{"formula": "Mg3Zn2O5", "sg": "R-3m", "xc": "PET-OMat-S (machine-learned potential)", "remark": "without LO-TO splitting", "highest optical phonon frequency at Γ [cm-1]": 638}
{"formula": "monoclinic CCa2Fe2Ge2", "sg": "#12", "xc": "DFT-PBEsol", "DOS near E_F (about ±0.2 eV) [states/eV per atom]": 0.458, "Voigt–Reuss–Hill shear modulus [GPa]": 57.70, "Hill Young's modulus E_H [GPa]": 141.6, "ν_H": 0.227, "longitudinal acoustic velocity (polycrystalline average) [km s⁻¹]": 5.646, "transverse wave speed c_T in a polycrystalline solid [km s⁻¹]": 3.357}
{"formula": "cubic BaO6PdSrZr", "sg": "#216", "xc": "r2SCAN+D3(BJ)", "remark": "doubtful", "direction-averaged hole mass m_h (harmonic mean) [m₀]": 2.270}
{"formula": "orthorhombic BaCuSb2Sr", "sg": "#36", "xc": "DFT-PBEsol", "θ_D from elastic constants [K]": 181.2}
{"formula": "cubic CoGeIrMn", "sg": "#216", "case": "under 9 GPa", "xc": "DFT-HSE06", "remark": "without LO-TO splitting", "highest optical phonon frequency at Γ [cm-1]": 281}
{"formula": "tetragonal FeIr2Mn", "sg": "#119", "xc": "DFT-HSE06", "softest optical mode frequency at q = 0 (negative if unstable) [cm-1]": 115.5}
{"formula": "monoclinic AgAu3SeTe", "sg": "#8", "xc": "r2SCAN+D3(BJ)", "formation energy per atom [eV/atom]": -0.01}
{"formula": "NaYF4", "sg": "P4/mmm", "xc": "GW (G₀W₀@r2SCAN)", "computed electronic band gap [eV]": 10.79}